Computed values

When tetragonal Sr2Ni4SbAs3 (space group #115) is calculated with r²SCAN, the orbital-resolved DOS at EF for Sr 4d (eV⁻¹ per Sr atom) is 0.34, the orbital-resolved DOS at EF for Ni 3d (eV⁻¹ per Ni atom) is 0.79, the orbital-resolved DOS at EF for Sb 5s (eV⁻¹ per Sb atom) is 0.067, the orbital-resolved DOS at EF for Sb 5p (eV⁻¹ per Sb atom) is 0.34, the orbital-resolved DOS at EF for As 4s (eV⁻¹ per As atom) is 0.051 and the orbital-resolved DOS at EF for As 4p (eV⁻¹ per As atom) is 0.44.
We ran r²SCAN on orthorhombic Ba2PtAg (space group #38) and found that its orbital-resolved DOS at EF for Ba 5d (eV⁻¹ per Ba atom) is 0.72, its orbital-resolved DOS at EF for Pt 5d (eV⁻¹ per Pt atom) is 0.13 and its orbital-resolved DOS at EF for Ag 4d (eV⁻¹ per Ag atom) is 0.023.
When rhombohedral ZrCo4Ga3 (space group #166) is calculated with r²SCAN, the orbital-resolved DOS at EF for Zr 4d (eV⁻¹ per Zr atom) is 0.26, the orbital-resolved DOS at EF for Co 3d (eV⁻¹ per Co atom) is 0.32, the orbital-resolved DOS at EF for Ga 4s (eV⁻¹ per Ga atom) is 0.024 and the orbital-resolved DOS at EF for Ga 4p (eV⁻¹ per Ga atom) is 0.12.
We ran r²SCAN on rhombohedral V2IrN (space group #160) and found that its orbital-resolved DOS at EF for V 3d (eV⁻¹ per V atom) is 1.04, its orbital-resolved DOS at EF for Ir 5d (eV⁻¹ per Ir atom) is 0.64 and its orbital-resolved DOS at EF for N 2p (eV⁻¹ per N atom) is 0.074.
We ran r2SCAN+U on triclinic Ca2CoRhO6 (space group #2) and found that its orbital-resolved DOS at EF for Ca 3d (eV⁻¹ per Ca atom) is 0.028, its orbital-resolved DOS at EF for Co 3d (eV⁻¹ per Co atom) is 0.096, its orbital-resolved DOS at EF for Rh 4d (eV⁻¹ per Rh atom) is 1.02 and its orbital-resolved DOS at EF for O 2p (eV⁻¹ per O atom) is 0.18.
We ran r²SCAN on cubic Ti2Rh6H (space group #225) and found that its orbital-resolved DOS at EF for Ti 3d (eV⁻¹ per Ti atom) is 0.42, its orbital-resolved DOS at EF for Rh 4d (eV⁻¹ per Rh atom) is 0.49 and its orbital-resolved DOS at EF for H 1s (eV⁻¹ per H atom) is 0.016.
When tetragonal MgHf3Pd12 (space group #123) is calculated with r²SCAN, the orbital-resolved DOS at EF for Hf 5d (eV⁻¹ per Hf atom) is 0.31 and the orbital-resolved DOS at EF for Pd 4d (eV⁻¹ per Pd atom) is 0.18.
We ran r²SCAN on monoclinic Zr4FeCoAs2 (space group #6) and found that its orbital-resolved DOS at EF for Zr 4d (eV⁻¹ per Zr atom) is 0.63, its orbital-resolved DOS at EF for Fe 3d (eV⁻¹ per Fe atom) is 0.53, its orbital-resolved DOS at EF for Co 3d (eV⁻¹ per Co atom) is 0.59, its orbital-resolved DOS at EF for As 4s (eV⁻¹ per As atom) is 0.014 and its orbital-resolved DOS at EF for As 4p (eV⁻¹ per As atom) is 0.097.
When La2RhSn4 (space group Amm2) is calculated with r²SCAN, the orbital-resolved DOS at EF for La 5d (eV⁻¹ per La atom) is 0.59, the orbital-resolved DOS at EF for La 4f (eV⁻¹ per La atom) is 0.098, the orbital-resolved DOS at EF for Rh 4d (eV⁻¹ per Rh atom) is 0.57, the orbital-resolved DOS at EF for Sn 5s (eV⁻¹ per Sn atom) is 0.044 and the orbital-resolved DOS at EF for Sn 5p (eV⁻¹ per Sn atom) is 0.36.
We ran r²SCAN on orthorhombic LaNi2Sn (space group #51) and found that its orbital-resolved DOS at EF for La 5d (eV⁻¹ per La atom) is 0.64, its orbital-resolved DOS at EF for La 4f (eV⁻¹ per La atom) is 0.086, its orbital-resolved DOS at EF for Ni 3d (eV⁻¹ per Ni atom) is 0.68, its orbital-resolved DOS at EF for Sn 5s (eV⁻¹ per Sn atom) is 0.039 and its orbital-resolved DOS at EF for Sn 5p (eV⁻¹ per Sn atom) is 0.62.
When TbCo4B (space group P6/mmm) is calculated with r²SCAN, the orbital-resolved DOS at EF for Tb 5d (eV⁻¹ per Tb atom) is 0.29, the orbital-resolved DOS at EF for Co 3d (eV⁻¹ per Co atom) is 0.60 and the orbital-resolved DOS at EF for B 2p (eV⁻¹ per B atom) is 0.23.
When orthorhombic BaRhAl4 (space group #51) is calculated with r²SCAN, the orbital-resolved DOS at EF for Ba 5d (eV⁻¹ per Ba atom) is 0.40, the orbital-resolved DOS at EF for Rh 4d (eV⁻¹ per Rh atom) is 0.26 and the orbital-resolved DOS at EF for Al 3p (eV⁻¹ per Al atom) is 0.27.